Simulation summary

Crystal; Symmetry; System; Functional; Calculated band gap E_g [eV]
Hf2TaC2; R-3m; -; DFT-HSE06; 0.00
Ra2YMoO6; Fm-3m; -0.75% biaxial strain in the (001) plane; DFT-HSE06; 0.00
Ir6Pb5Ge; R32; -; DFT-PBEsol; 0.00
CCl2F2; Fdd2; -; HSE06+D3(BJ); 7.44
Cu2CdSiSSe3; Cm; +1.6% uniaxial strain along [100]; PBE0; 2.31
Ga2ScAsS3; Cm; -; DSH; 2.25
In3AlAs2Sb2; Cmm2; +1% uniaxial strain along [010]; DFT-r2SCAN; 0.23
Al5P2Sb2As; P1; -; GW (G0W0 from r2SCAN); 2.00
Cd2Br3Cl3; C2; at 0.5 GPa; vdW-DF-cx; 2.46
InGa2Al2N5; Cm; -; GW (G0W0 from r2SCAN); 2.89
LiCdSBr; P3m1; -; DFT-HSE06; 2.74
PdPtGe; P4/nmm; on the lattice of PdNiGe; DFT-HSE06; 0.00